Within r2SCAN+rVV10, Au substituting for Pt (12-fold site) in Ti5Pt3 (P-4m2) (1 in 12) is found to have a density of states within about 0.4 eV of the Fermi energy of 0.787 states/eV per atom. The (0 0 1) facet of monoclinic Sr<sub>5</sub>Ga<sub>2</sub> (C2/c) (12.1 Å film) was studied in LDA, where its vacuum work function equals 1.94 eV. Within BEEF-vdW, Si substituting for Ge in BaMgAgGe2 (I-4m2) (1 in 10) is found to have a density of states within about 0.4 eV of the Fermi energy of 0.294 states/eV per atom. Within PBEsol, the (0 1 0) facet of monoclinic Cu<sub>2</sub>CdGeSeTe<sub>3</sub> (Cm) (8.5 Å film) is found to have an electron affinity χ of 4.08 eV.